DFT results

Formula & Symmetry & Case & Functional & Remark & Result \\
\hline
BaMgO2 & Cmcm & O-site Cl, site 4c at 0 0.69 0.25 & hybrid DFT (HSE06) & - & (+/0) charge transition level above the VBM 4.65 eV; donor ionization energy (+/0) 0.03 eV \\
ordered Ga0.875Al0.125P (1 1 0) surface & F-43m & Ga3AlP4-terminated, with Ga4P4 beneath, from the bulk band edges & DFT (r2SCAN) & - & VBM depth below vacuum 5.6 eV \\
ordered Ba0.5Ca0.5O & Pnma & Ca-site Mn & r2SCAN with HSE06 band edges & - & unpaired electron number in the q = +3 state 2; unpaired electron number in the q = +2 state 3; unpaired electron number in the q = +1 state 4; unpaired electron number in the q = 0 state 5 \\
SrCuTeF & P4/nmm & Sr on Cu's site, in the growth that favours it most & r2SCAN with HSE06 band edges & - & charge-state +1 formation energy (E_F at the VB maximum) 2.71 eV \\
GeAsSe & Pnna & Se-site Sb & r2SCAN+rVV10 with HSE06 band edges & - & unpaired electron number in the q = +1 state 0.00; unpaired electron number in the q = 0 state 1; unpaired electron number in the q = -1 state 0.00 \\
c-In2O3 & - & Mo-Zn pair (Mo_{In}–Zn_{In}) & PBE0 & - & (2+/+) charge transition level above the VBM 2.34 eV \\
Sc2O3 & Ia-3 & P migration by the interstitial mechanism, bixbyite, charge +5 & DFT (r2SCAN) & r2SCAN's barrier changed by -0.66 eV from the smaller supercell to the larger, so it may not be converged in the cell's size & three-dimensional migration energy 2.35 eV \\
Y3CuGeSe7 & P6_3 & Cu-on-Y antisite defect & DD-RSH-CAM & further charges may be stable & (-/2-) charge transition level above the VBM 1.61 eV; (-/2-) charge transition level below the CBM 0.71 eV \\
Y6SeO12 & R-3 & interstitial Y, in equilibrium with the phases into which the crystal would decompose & r2SCAN with HSE06 band edges & further charges may be stable & defect formation energy with E_F halfway between the VBM and CBM 3.67 eV \\
SrNi2Si2 (0 0 1) surface & Cmcm & Sr-terminated, with Si beneath & DFT (r2SCAN) & - & work function 2.8 eV \\
tetradymite-type Sb2Te2Se & - & Se-site F, in the growth that favours it most & r2SCAN+rVV10 with HSE06 band edges & further charges may be stable & defect formation energy with E_F halfway between the VBM and CBM 0.96 eV \\
BaAlNbO5 & C2/c & Al-on-Nb antisite defect & r2SCAN with HSE06 band edges & - & unpaired electron number in the q = +1 state 1; unpaired electron number in the q = 0 state 0.00; unpaired electron number in the q = -1 state 1; unpaired electron number in the q = -2 state 0.00 \\
stannite-type CuZn2InSe4 & - & electron trapped by its own lattice distortion & DFT (r2SCAN) & no self-trapped carrier was found & trapping energy 0.00 eV \\
InP & F-43m & migration of the Mo interstitial, zinc-blende, singly positive, unpaired electrons: 5 & DFT (r2SCAN) & The test that the top is a first-order saddle didn't settle & three-dimensional migration energy 1.00 eV \\
Sn0.619S0.381O2 & P4_2/mnm & random solid solution & DFT (r2SCAN) & The cell didn't keep the structure that is given, since its atoms moved up to 1.0 Å from their sites, so its values are those of a distorted form; Its mixing energy is beyond any such alloy's, so the calculation probably failed & mean bond length d_av(Sn–O) 2.12 angstrom; mean bond length d_av(S–O) 2.18 angstrom \\
BaPdTeO6 & P312 & interstitial O & r2SCAN with HSE06 band edges & - & 0–0 transition energy for electron capture starting from charge state +1 2.26 eV; reorganisation energy λ for electron capture by a centre of charge +1 0.85 eV; average phonon energy for electron capture in charge state +1 66 meV; lower bound on the Huang–Rhys factor S for electron capture in charge state +1 12.9; classical barrier for electron capture by multiphonon emission at a center of charge +1 0.58 eV; free-to-bound emission peak (radiative electron capture, initial q = +1) 1.40 eV \\